Crystal & Space group & Theory & Remark & Formation energy from the elements [eV atom⁻¹] \\
\hline
Au3Ga2Zn & P4/mmm & N12 & doubtful: it relaxed to a cell whose proportions differ from the given one's by over 8% & -0.17 \\
CdIn2O6Si & R3 & rVV10 & doubtful: it includes the strain energy of another functional's geometry & -1.85 \\
Se4VY & I4_1/a & DFT-r2SCAN & - & -1.12 \\
MgO6Si2Zn & I222 & DFT-PBEsol & - & -2.55 \\
Ca3S4Sr & P4/mmm & DFT (LDA) & - & -2.32 \\
FH2K2Na & Cm & r2SCAN+D3(BJ) & doubtful: it includes the strain energy of another functional's geometry & -1.17 \\
CuIn & P6/mmm & SOGGA & - & -0.02 \\
OY2 & P6_3mc & MS-PBEl & - & -1.80 \\